Simulation summary

## α-quartz O2Si in P3221, V_O-Sn_Si pair, spin magnetic moments of 0 and 1 μB in charge states 0 and -1, respectively
DFT (r2SCAN) results
offset ΔQ of the potential energy curve minima for charge states 0 and -1: 5.71 amu^½ Å
maximum atomic displacement between charge states 0 and -1: 0.54 Å

## clean SnO2(110) (rutile), top Sn atom (originally bonded to 5 O) carrying 1 acnac (the surface has 1 H on its O atoms; acnac = 4-iminopent-2-en-2-olate), in-plane supercell area: 1.29 nm2
r2SCAN+rVV10 results
remark: sensitive to the slab's thickness
q_Bader(Sn): 2.62 e
total ligand charge from Bader analysis: -0.54 e
outward displacement Δz of the tin atom: 0.12 Å
d_min(Sn–surface): 2.04 Å
remaining back-bond count of the Sn atom to the surface: 5

## cyclo[CCCCHCHCH]* on Al-terminated Al3Ti(110)
optB88-vdW//rev-vdW-DF2 results
remark: the same calculation in rev-vdW-DF2 missed its lab check
formation energy referenced to gas-phase CH4 and H2: 7.47 eV

## the gas-phase reaction BH2OH → BHO + H2
rev-vdW-DF2//PBE0-D3(BJ) results
remark: not checked against measurements
molar enthalpy of reaction at 298 K: 31.6 kJ/mol